Calculated properties

We ran r2SCAN meta-GGA on Gd5Sr2As3Te4 (space group No. 139) and found that its net magnetic moment μ is 0.0 μ_B/atom. When La9C48O8 (space group P-3m1) is calculated with r2SCAN+rVV10, the net magnetic moment μ is 0.1 μ_B/atom. We ran DFT (PBEsol) on Tc3H (space group P63/mmc) and found that its net magnetic moment μ is 0.0 μ_B/atom. When disodium molybdate (Na2MoO4) (space group No. 227) is calculated with r2SCAN+rVV10, the net magnetic moment μ is 0.0 μ_B/atom. When Tc2Mo2C3 (space group No. 187) is calculated with r2SCAN meta-GGA, the net magnetic moment μ is 0.0 μ_B/atom. We ran r2SCAN+rVV10 on Rb4K4Hg3CdTe4 (space group P4mm) and found that its net magnetic moment μ is 0.0 μ_B/atom. When Os3Zr3SiP2 (space group No. 189) is calculated with r2SCAN meta-GGA, the net magnetic moment μ is 0.0 μ_B/atom. We ran r2SCAN meta-GGA on VLi2KS4 (space group No. 121) and found that its net magnetic moment μ is 0.0 μ_B/atom. We ran r2SCAN meta-GGA on NiCo5GeSi (space group No. 11) and found that its net magnetic moment μ is 1.0 μ_B/atom. When Pd2La (space group No. 129) is calculated with r2SCAN meta-GGA, the net magnetic moment μ is 0.0 μ_B/atom. We ran r2SCAN+rVV10 on Nb2KRbTe4 (space group No. 164) and found that its net magnetic moment μ is 0.0 μ_B/atom. When TaGaGd2O7 (space group No. 74) is calculated with r2SCAN meta-GGA, the net magnetic moment μ is 0.0 μ_B/atom. We ran HSE06 hybrid DFT on CrVO4-type gallium(III) phosphate (space group No. 63) and found that its net magnetic moment μ is 0.0 μ_B/atom. When BeZnCdSe3 (space group No. 20) is calculated with r2SCAN+rVV10, the net magnetic moment μ is 0.0 μ_B/atom. When CsTaS3 (space group P21) is calculated with r2SCAN+rVV10, the net magnetic moment μ is 0.0 μ_B/atom. We ran r2SCAN+U on FeYSb2O6 (space group No. 163) and found that its net magnetic moment μ is 0.0 μ_B/atom. When Mo2TaB2 (space group No. 127) is calculated with DFT-LDA, the net magnetic moment μ is 0.0 μ_B/atom. When Ca2LaZn2Si2O12As (space group No. 142) is calculated with r2SCAN meta-GGA, the net magnetic moment μ is 0.0 μ_B/atom. When GaAl3O6 (space group Ia-3) is calculated with r2SCANh, the net magnetic moment μ is 0.0 μ_B/atom. We ran r2SCAN+rVV10 on In2BiO3F3 (space group No. 62) and found that its net magnetic moment μ is 0.0 μ_B/atom. When HgK2GeSe4 (space group No. 121) is calculated with r2SCAN+rVV10, the net magnetic moment μ is 0.0 μ_B/atom. We ran r2SCAN meta-GGA on GaRu2Sm3Ge2 (space group No. 63) (remark: 4f moments left out) and found that its net magnetic moment μ is 0.0 μ_B/atom. We ran r2SCAN+rVV10 on PdSbS (space group No. 29) and found that its net magnetic moment μ is 0.0 μ_B/atom. We ran HSE06 hybrid DFT on GeVO4 (space group Cmcm) (remark: the magnetic order is undecided) and found that its net magnetic moment μ is 0.0 μ_B/atom.